Relaxed structures from a DFT study of interstitial H at the Cd core of the 30° Shockley partial in CdTe (F-43m)

They can include metastable forms and reference structures, such as a clean host or a free molecule. Learned potentials proposed many of the starting structures, and made any amorphous part.

The defect in the perfect supercell (Cd288HTe288), relaxed in r2SCAN:
577
Lattice="24.0947 -22.7167 0 24.0947 22.7167 0 0 0 18.5481" pbc="T T T"
Te 24.093 -19.877 0.001
Cd 26.77 -18.935 0.002
Te 18.738 -16.088 0.001
Te 26.765 -16.095 0.002
Cd 29.441 -15.157 0.005
Cd 21.415 -15.144 0.002
Te 13.385 -12.302 0.001
Te 21.413 -12.305 0.001
Te 29.436 -12.313 0.004
Cd 16.061 -11.357 0.001
Cd 24.087 -11.36 0.003
Cd 32.108 -11.382 0.026
Te 16.062 -8.518 0.002
Te 24.087 -8.521 0.003
Te 32.079 -8.533 0.015
Cd 10.71 -7.572 0.001
Cd 18.737 -7.573 0.003
Cd 26.757 -7.571 0.008
Te 10.71 -4.733 0.001
Te 18.74 -4.734 0.002
Te 26.763 -4.734 0.006
Te 34.801 -4.683 0.014
Te 42.844 -4.73 0.002
Cd 5.357 -3.788 0.001
Cd 13.387 -3.789 0.002
Cd 21.415 -3.786 0.004
Cd 29.427 -3.771 0.025
Cd 37.497 -3.761 0.025
Te 5.354 -0.948 0.001
Te 13.387 -0.949 0.002
Te 21.418 -0.948 0.003
Te 29.447 -0.938 0.006
Te 37.484 -0.932 0.004
Te 45.515 -0.944 0.001
Cd 0.005 0.001 0.001
Cd 8.032 -0.007 0.002
Cd 16.065 -0.007 0.002
Cd 24.093 0.001 0.005
Cd 32.121 0.014 0.007
Cd 40.166 0.013 0.004
Te 8.03 2.835 0.002
Te 16.067 2.833 0.001
Te 24.096 2.839 0.002
Te 32.126 2.848 0.002
Te 40.158 2.847 0.001
Cd 10.708 3.771 0.002
Cd 18.744 3.779 0.002
Cd 26.772 3.788 0.003
Cd 34.803 3.795 0.002
Cd 42.837 3.791 0.002
Te 10.709 6.615 0.003
Te 18.746 6.621 0.001
Te 26.774 6.626 0.001
Te 34.803 6.631 0.001
Cd 13.398 7.522 0.016
Cd 21.424 7.568 0
Cd 29.45 7.576 0.002
Cd 37.48 7.577 0.001
Te 13.395 10.372 0.009
Te 21.423 10.408 0.001
Te 29.45 10.414 0.001
Cd 24.102 11.357 0.001
Cd 32.127 11.361 0.001
Te 16.103 14.203 0.009
Te 24.102 14.197 0
Te 32.127 14.199 0.001
Cd 18.791 15.15 0.015
Cd 26.779 15.145 0
Te 26.774 17.984 0.001
Cd 21.431 18.936 0.001
Cd 34.675 -7.482 0.154
Cd 22.756 -18.931 2.32
Te 22.752 -16.092 2.32
Te 30.785 -16.096 2.321
Cd 17.401 -15.141 2.32
Cd 25.427 -15.149 2.321
Te 17.399 -12.303 2.32
Te 25.425 -12.308 2.321
Te 33.462 -12.315 2.326
Cd 12.047 -11.356 2.319
Cd 20.075 -11.358 2.32
Cd 28.097 -11.364 2.326
Te 12.047 -8.518 2.319
Te 20.076 -8.52 2.321
Te 28.094 -8.524 2.327
Cd 14.723 -7.572 2.32
Cd 22.75 -7.572 2.323
Cd 38.823 -7.561 2.316
Te 6.694 -4.733 2.319
Te 14.725 -4.733 2.32
Te 22.753 -4.734 2.322
Te 30.785 -4.731 2.328
Te 38.828 -4.728 2.325
Cd 9.372 -3.789 2.32
Cd 17.402 -3.789 2.321
Cd 25.425 -3.784 2.328
Cd 41.511 -3.777 2.321
Te 1.34 -0.946 2.32
Te 9.371 -0.949 2.32
Te 17.404 -0.949 2.32
Te 25.434 -0.947 2.322
Te 33.464 -0.93 2.326
Te 41.499 -0.942 2.32
Cd 4.018 -0.003 2.32
Cd 12.048 -0.008 2.32
Cd 20.079 -0.003 2.321
Cd 28.106 0.006 2.327
Cd 36.143 0.014 2.325
Cd 44.179 0.004 2.32
Te 4.014 2.838 2.32
Te 12.049 2.834 2.321
Te 20.082 2.837 2.32
Te 28.111 2.842 2.321
Te 36.142 2.848 2.32
Te 44.173 2.841 2.32
Cd 6.691 3.778 2.321
Cd 14.729 3.765 2.323
Cd 22.758 3.784 2.32
Cd 30.786 3.792 2.322
Cd 38.821 3.794 2.321
Te 14.737 6.607 2.332
Te 22.76 6.624 2.319
Te 30.788 6.629 2.319
Te 38.818 6.631 2.32
Cd 9.367 7.554 2.322
Cd 17.41 7.568 2.318
Cd 25.437 7.571 2.319
Cd 33.465 7.577 2.319
Te 17.402 10.411 2.313
Te 25.437 10.41 2.319
Te 33.465 10.415 2.319
Cd 12.037 11.351 2.316
Cd 20.086 11.352 2.317
Cd 28.114 11.36 2.319
Te 20.1 14.192 2.331
Te 28.114 14.198 2.319
Cd 22.777 15.147 2.322
Cd 30.791 15.145 2.319
Te 22.761 17.985 2.32
Cd 25.44 18.932 2.319
Te 36.135 -8.515 2.352
Cd 30.757 -7.567 2.352
Cd 33.449 -3.759 2.351
Te 24.094 -19.878 4.638
Cd 26.771 -18.934 4.638
Te 18.738 -16.09 4.638
Te 26.769 -16.094 4.638
Cd 29.444 -15.151 4.639
Cd 21.414 -15.145 4.639
Te 13.385 -12.302 4.638
Te 21.413 -12.306 4.638
Te 29.444 -12.309 4.639
Cd 16.061 -11.357 4.638
Cd 24.086 -11.36 4.639
Cd 32.115 -11.363 4.642
Te 16.061 -8.518 4.638
Te 24.089 -8.521 4.642
Cd 10.71 -7.572 4.638
Cd 18.736 -7.573 4.638
Cd 26.76 -7.571 4.648
Te 10.71 -4.733 4.638
Te 18.74 -4.734 4.639
Te 26.77 -4.733 4.643
Te 34.804 -4.728 4.65
Te 42.84 -4.732 4.638
Cd 5.358 -3.787 4.638
Cd 13.386 -3.789 4.638
Cd 21.415 -3.787 4.641
Cd 29.442 -3.781 4.649
Cd 37.481 -3.775 4.64
Te 5.355 -0.947 4.638
Te 13.388 -0.95 4.638
Te 21.418 -0.948 4.639
Te 29.449 -0.945 4.643
Te 37.482 -0.94 4.638
Te 45.514 -0.946 4.638
Cd 0.003 0 4.638
Cd 8.033 -0.004 4.638
Cd 16.065 -0.009 4.64
Cd 24.093 0 4.64
Cd 32.121 0.011 4.647
Cd 40.162 0.008 4.638
Te 8.032 2.837 4.638
Te 16.069 2.831 4.642
Te 24.097 2.838 4.638
Te 32.126 2.846 4.641
Te 40.158 2.843 4.638
Cd 10.709 3.777 4.638
Cd 18.744 3.782 4.637
Cd 26.772 3.787 4.64
Cd 34.802 3.795 4.638
Cd 42.836 3.789 4.638
Te 10.71 6.62 4.639
Te 18.745 6.624 4.636
Te 26.774 6.625 4.638
Te 34.803 6.631 4.638
Cd 13.386 7.564 4.637
Cd 21.424 7.568 4.638
Cd 29.45 7.576 4.637
Cd 37.48 7.577 4.638
Te 13.389 10.409 4.626
Te 21.421 10.408 4.636
Te 29.451 10.414 4.637
Cd 16.069 11.354 4.634
Cd 24.1 11.357 4.636
Cd 32.128 11.361 4.637
Te 16.067 14.196 4.625
Te 24.104 14.196 4.64
Te 32.128 14.199 4.637
Cd 18.748 15.147 4.636
Cd 26.782 15.145 4.639
Te 26.776 17.984 4.638
Cd 21.426 18.933 4.637
Te 32.122 -8.521 4.65
Cd 34.791 -7.563 4.671
Cd 38.834 -7.565 6.944
Cd 12.046 11.342 6.944
Cd 22.756 -18.931 6.956
Te 22.753 -16.092 6.956
Te 30.785 -16.096 6.956
Cd 17.4 -15.142 6.956
Cd 25.429 -15.148 6.956
Te 17.398 -12.304 6.957
Te 25.427 -12.308 6.956
Te 33.464 -12.312 6.952
Cd 12.047 -11.356 6.956
Cd 20.074 -11.359 6.957
Cd 28.099 -11.362 6.954
Te 12.047 -8.518 6.956
Te 20.073 -8.52 6.957
Te 28.11 -8.522 6.961
Te 36.159 -8.531 6.956
Cd 14.723 -7.573 6.957
Cd 22.746 -7.571 6.957
Cd 30.781 -7.571 6.97
Te 6.695 -4.732 6.956
Te 14.724 -4.734 6.957
Te 22.756 -4.733 6.959
Te 30.789 -4.734 6.965
Te 38.825 -4.73 6.951
Cd 9.372 -3.788 6.957
Cd 17.401 -3.791 6.957
Cd 25.43 -3.784 6.961
Cd 33.461 -3.78 6.969
Cd 41.505 -3.778 6.954
Te 17.404 -0.951 6.958
Te 1.34 -0.947 6.956
Te 9.371 -0.948 6.957
Te 25.433 -0.946 6.959
Te 33.467 -0.945 6.96
Te 41.499 -0.943 6.955
Cd 4.017 -0.003 6.956
Cd 12.049 -0.007 6.956
Cd 20.079 -0.002 6.957
Cd 28.107 0.002 6.961
Cd 36.141 0.012 6.953
Cd 44.179 0.004 6.956
Te 4.015 2.838 6.956
Te 12.05 2.835 6.955
Te 20.082 2.837 6.955
Te 28.111 2.839 6.958
Te 36.142 2.846 6.955
Te 44.173 2.841 6.956
Cd 6.692 3.778 6.956
Cd 14.727 3.779 6.955
Cd 22.758 3.784 6.956
Cd 30.784 3.795 6.956
Cd 38.82 3.792 6.955
Te 14.729 6.622 6.952
Te 22.761 6.623 6.955
Te 30.787 6.631 6.956
Te 38.818 6.629 6.956
Cd 9.365 7.56 6.955
Cd 17.407 7.566 6.953
Cd 25.438 7.572 6.956
Cd 33.464 7.578 6.956
Te 17.406 10.409 6.95
Te 25.437 10.411 6.954
Te 33.465 10.415 6.956
Cd 20.087 11.356 6.953
Cd 28.114 11.359 6.955
Te 20.084 14.195 6.952
Te 28.116 14.198 6.956
Cd 22.764 15.145 6.954
Cd 30.793 15.145 6.956
Te 22.761 17.983 6.954
Cd 25.44 18.931 6.955
Cd 34.811 -7.578 9.245
Te 24.094 -19.878 9.275
Cd 26.771 -18.934 9.274
Te 18.738 -16.09 9.275
Te 26.768 -16.094 9.275
Cd 29.444 -15.154 9.272
Cd 21.414 -15.145 9.274
Te 13.385 -12.302 9.275
Te 21.412 -12.306 9.275
Te 29.441 -12.31 9.272
Cd 16.061 -11.357 9.275
Cd 24.086 -11.36 9.273
Cd 32.109 -11.36 9.253
Te 16.061 -8.518 9.276
Te 24.086 -8.521 9.275
Te 32.132 -8.519 9.292
Cd 10.71 -7.572 9.275
Cd 18.736 -7.573 9.276
Cd 26.754 -7.568 9.267
Te 10.71 -4.733 9.275
Te 18.739 -4.734 9.276
Te 26.773 -4.732 9.28
Te 34.805 -4.738 9.291
Te 42.844 -4.733 9.269
Cd 5.358 -3.787 9.275
Cd 13.386 -3.789 9.276
Cd 21.413 -3.786 9.275
Cd 29.447 -3.785 9.281
Cd 37.476 -3.769 9.252
Te 5.355 -0.947 9.275
Te 13.387 -0.949 9.275
Te 21.417 -0.947 9.276
Te 29.448 -0.948 9.28
Te 37.482 -0.938 9.271
Te 45.514 -0.946 9.274
Cd 0.004 0 9.274
Cd 8.033 -0.005 9.275
Cd 16.065 -0.007 9.274
Cd 24.092 0.001 9.276
Cd 32.117 0.015 9.266
Cd 40.164 0.008 9.271
Te 8.031 2.836 9.275
Te 16.067 2.833 9.271
Te 24.096 2.839 9.276
Te 32.125 2.849 9.274
Te 40.158 2.844 9.274
Cd 10.71 3.773 9.273
Cd 18.744 3.78 9.274
Cd 26.771 3.789 9.274
Cd 34.803 3.795 9.273
Cd 42.836 3.79 9.274
Te 10.712 6.617 9.27
Te 18.746 6.621 9.27
Te 26.774 6.627 9.274
Te 34.803 6.631 9.274
Cd 13.39 7.557 9.27
Cd 21.424 7.568 9.272
Cd 29.45 7.576 9.275
Cd 37.48 7.577 9.274
Te 13.394 10.404 9.262
Te 21.424 10.408 9.269
Te 29.45 10.414 9.274
Cd 16.074 11.35 9.269
Cd 24.102 11.357 9.272
Cd 32.127 11.361 9.274
Te 16.073 14.193 9.261
Te 24.102 14.196 9.27
Te 32.128 14.199 9.275
Cd 18.756 15.146 9.269
Cd 26.779 15.145 9.273
Te 26.775 17.984 9.274
Cd 21.429 18.934 9.272
Cd 22.757 -18.93 11.593
Te 22.752 -16.092 11.593
Te 30.78 -16.099 11.593
Cd 17.401 -15.141 11.593
Cd 25.427 -15.15 11.592
Te 17.399 -12.303 11.594
Te 25.424 -12.309 11.593
Te 33.451 -12.329 11.57
Cd 12.047 -11.356 11.593
Cd 20.075 -11.358 11.594
Cd 28.096 -11.369 11.586
Te 36.194 -8.556 11.563
Te 12.047 -8.517 11.594
Te 20.075 -8.52 11.595
Te 28.082 -8.527 11.593
Cd 14.723 -7.572 11.594
Cd 22.748 -7.571 11.594
Cd 30.738 -7.579 11.584
Cd 38.873 -7.531 11.573
Te 6.694 -4.733 11.593
Te 14.725 -4.733 11.594
Te 22.752 -4.733 11.595
Te 30.797 -4.739 11.603
Te 38.837 -4.712 11.569
Cd 9.372 -3.789 11.594
Cd 17.401 -3.788 11.595
Cd 25.423 -3.783 11.592
Cd 41.528 -3.77 11.586
Cd 33.454 -3.736 11.582
Te 1.339 -0.947 11.593
Te 9.371 -0.949 11.593
Te 17.403 -0.949 11.594
Te 25.432 -0.946 11.595
Te 33.463 -0.917 11.592
Te 41.5 -0.937 11.592
Cd 4.017 -0.004 11.593
Cd 12.048 -0.007 11.594
Cd 20.079 -0.002 11.594
Cd 28.104 0.008 11.592
Cd 36.148 0.018 11.585
Cd 44.182 0.007 11.592
Te 4.013 2.836 11.593
Te 12.049 2.834 11.593
Te 20.081 2.837 11.593
Te 28.11 2.844 11.594
Te 44.173 2.843 11.593
Te 36.143 2.851 11.592
Cd 6.69 3.774 11.593
Cd 14.729 3.768 11.59
Cd 22.758 3.785 11.594
Cd 30.785 3.794 11.593
Cd 38.822 3.795 11.591
Te 14.734 6.611 11.583
Te 22.759 6.624 11.592
Te 30.788 6.63 11.593
Te 38.818 6.631 11.593
Cd 9.365 7.536 11.587
Cd 17.412 7.559 11.589
Cd 25.436 7.572 11.593
Cd 33.465 7.577 11.593
Te 17.413 10.403 11.584
Te 25.436 10.411 11.592
Te 33.465 10.415 11.593
Cd 12.026 11.293 11.573
Cd 20.095 11.353 11.588
Cd 28.114 11.36 11.593
Te 20.095 14.193 11.582
Te 28.113 14.199 11.592
Cd 22.774 15.146 11.589
Cd 30.791 15.145 11.593
Te 22.761 17.984 11.592
Cd 25.44 18.931 11.593
Cd 34.474 -7.338 13.349
Te 24.093 -19.878 13.912
Cd 26.77 -18.936 13.912
Te 18.738 -16.088 13.912
Te 26.765 -16.095 13.912
Cd 29.44 -15.157 13.911
Cd 21.415 -15.144 13.912
Te 13.385 -12.302 13.912
Te 21.413 -12.305 13.912
Te 29.434 -12.311 13.911
Cd 16.061 -11.357 13.912
Cd 24.087 -11.36 13.912
Cd 32.118 -11.422 13.884
Te 32.065 -8.555 13.938
Te 16.061 -8.518 13.913
Te 24.084 -8.521 13.914
Cd 10.71 -7.572 13.912
Cd 18.737 -7.572 13.913
Cd 26.752 -7.567 13.915
Te 10.709 -4.733 13.912
Te 18.739 -4.734 13.913
Te 26.763 -4.731 13.913
Te 34.817 -4.661 13.937
Te 42.843 -4.73 13.911
Cd 5.358 -3.788 13.912
Cd 13.386 -3.789 13.913
Cd 21.414 -3.786 13.914
Cd 29.427 -3.771 13.897
Cd 37.538 -3.756 13.883
Te 5.355 -0.948 13.912
Te 13.387 -0.949 13.912
Te 21.418 -0.947 13.913
Te 29.445 -0.939 13.913
Te 37.481 -0.93 13.91
Te 45.515 -0.945 13.911
Cd 0.004 0 13.911
Cd 8.032 -0.007 13.912
Cd 16.065 -0.007 13.913
Cd 24.092 0.001 13.913
Cd 32.115 0.018 13.914
Cd 40.166 0.014 13.91
Te 8.031 2.835 13.912
Te 16.067 2.834 13.911
Te 24.096 2.839 13.912
Te 40.158 2.848 13.911
Te 32.125 2.85 13.913
Cd 10.709 3.771 13.912
Cd 18.744 3.779 13.912
Cd 26.771 3.789 13.913
Cd 34.803 3.795 13.911
Cd 42.837 3.791 13.911
Te 10.709 6.617 13.911
Te 18.746 6.621 13.91
Te 26.774 6.627 13.912
Te 34.803 6.631 13.912
Cd 13.395 7.528 13.902
Cd 21.425 7.568 13.911
Cd 29.45 7.576 13.912
Cd 37.48 7.577 13.912
Te 13.413 10.382 13.875
Te 21.424 10.408 13.909
Te 29.45 10.414 13.911
Cd 16.098 11.334 13.911
Cd 24.103 11.357 13.91
Cd 32.127 11.361 13.911
Te 16.099 14.183 13.875
Te 24.101 14.197 13.91
Te 32.127 14.199 13.912
Cd 18.784 15.15 13.902
Cd 26.779 15.145 13.911
Te 26.774 17.984 13.911
Cd 21.431 18.935 13.911
Cd 22.759 -18.928 16.231
Te 22.753 -16.09 16.231
Te 30.774 -16.104 16.231
Cd 17.401 -15.141 16.231
Cd 25.429 -15.148 16.231
Te 17.399 -12.303 16.231
Te 25.427 -12.307 16.231
Te 33.422 -12.334 16.233
Cd 12.047 -11.356 16.23
Cd 20.075 -11.358 16.231
Cd 28.099 -11.365 16.235
Te 12.047 -8.517 16.231
Te 20.074 -8.52 16.232
Te 28.095 -8.523 16.232
Cd 14.724 -7.572 16.231
Cd 22.747 -7.571 16.233
Cd 39.023 -7.481 16.196
Te 6.694 -4.733 16.23
Te 14.725 -4.733 16.231
Te 22.753 -4.733 16.232
Te 30.758 -4.712 16.234
Te 38.831 -4.684 16.232
Cd 9.372 -3.789 16.231
Cd 17.401 -3.789 16.232
Cd 25.425 -3.782 16.235
Cd 41.532 -3.76 16.231
Te 1.338 -0.948 16.23
Te 9.371 -0.949 16.231
Te 17.404 -0.95 16.231
Te 25.431 -0.945 16.233
Te 33.464 -0.93 16.231
Te 41.503 -0.93 16.23
Cd 4.016 -0.006 16.23
Cd 12.048 -0.008 16.231
Cd 20.079 -0.003 16.232
Cd 28.104 0.006 16.234
Cd 36.145 0.014 16.234
Cd 44.186 0.01 16.23
Te 4.011 2.834 16.231
Te 12.049 2.834 16.231
Te 20.081 2.837 16.231
Te 28.111 2.842 16.231
Te 36.142 2.847 16.23
Te 44.175 2.846 16.23
Cd 6.688 3.769 16.231
Cd 14.728 3.77 16.23
Cd 22.758 3.784 16.231
Cd 30.785 3.795 16.232
Cd 38.821 3.794 16.231
Te 14.73 6.615 16.231
Te 22.76 6.623 16.23
Te 30.788 6.631 16.231
Te 38.818 6.63 16.23
Cd 9.357 7.528 16.232
Cd 17.41 7.556 16.229
Cd 25.437 7.572 16.23
Cd 33.465 7.577 16.23
Te 17.415 10.402 16.231
Te 25.436 10.411 16.23
Te 33.465 10.415 16.23
Cd 12.029 11.132 16.196
Cd 20.097 11.356 16.229
Cd 28.114 11.359 16.23
Te 20.091 14.196 16.23
Te 28.114 14.198 16.23
Cd 22.772 15.146 16.229
Cd 30.791 15.145 16.23
Te 22.76 17.984 16.23
Cd 25.44 18.93 16.23
Cd 30.742 -7.532 16.268
Cd 33.411 -3.756 16.267
Te 36.294 -8.628 16.488
H 37.079 -9.181 17.846
Cd 16.073 11.352 18.538
